First-principles data

AcK2CsI6 [R3, #146]
functional: r2SCAN+rVV10
E above hull: 70 meV atom⁻¹
atomization energy per atom: 3.24 eV atom⁻¹
crystallographic density Dx: 3.84 g/cm3
formation energy with SOC: -1.702 eV atom⁻¹

Mn2MgS4 [Imma, #74]
functional: r2SCAN
electron density-of-states effective mass: 1.4 m_e
effective density of states in the conduction band at 300 K: 4e+19 cm^-3
energy distance to the next-lowest conduction band with the same spin orientation: 0.00 eV
hole effective mass mp*: 1.0 m_e
density-of-states mass md* for holes: 1.6 m_e
effective density of states for holes at T = 300 K: 5.2e+19 cm^-3

Ag2TeSe2S [Cc]
functional: r2SCAN+rVV10
K/G: 1.98
longitudinal speed of sound: 2.32 km s⁻¹
vt: 1.28 km s⁻¹
vm: 1.42 km s⁻¹
Debye characteristic temperature: 149 K
theoretical minimum κL: 0.34 W/mK

ordered BaAgSb0.5As0.5 [P-6m2, #187]
functional: r2SCAN+rVV10
splitting of the top two valence bands: 0.00 eV

Rh2Ca3Ge3O12 [Ia-3d, #230]
functional: r2SCAN
splitting of the top two valence bands: 0.00 eV

BiCrP2O8 [P-3m1, #164]
functional: r2SCAN+U
crystallographic density Dx: 5.07 g/cm3

LuSbI6 [C2, #5]
functional: r2SCAN+rVV10
I 5p orbital occupancy per atom: 5.2
occupied I 5p band center relative to the valence band maximum: -1.74 eV

AuRh2Ta [P4/mmm, #123]
functional: r2SCAN
atomic volume: 15 Å³ per atom